Calculated properties

[HSE06] alpha-aluminum(III) oxide, Cu atom occupying an Al lattice site (Cu_Al), charge 0, spin 1, about C3 symmetry, nucleus: Al with 6 O at 1.86 to 1.97 Å, 2.79 Å from the atom with the most spin, mean of 3 alike (remark: the isotropic part lacks core polarization): aluminum-27 A-tensor principal value closest to zero = -2.82 MHz, ²⁷Al principal hyperfine constant Aii (middle in magnitude) = -4.48 MHz, largest-magnitude principal value of the ²⁷Al hyperfine tensor = -4.82 MHz
[HSE06] 2H-aluminium nitride, C atom occupying a N lattice site (C_N), charge +1, spin 1, about C1 symmetry, nucleus: Al with 3 N at 1.85 Å and 1 C at 2.15 Å, 2.15 Å from the atom with the most spin (remark: the isotropic part lacks core polarization): aluminum-27 A-tensor principal value closest to zero = 3.00 MHz, ²⁷Al principal hyperfine constant Aii (middle in magnitude) = -19.8 MHz, largest-magnitude principal value of the ²⁷Al hyperfine tensor = -19.9 MHz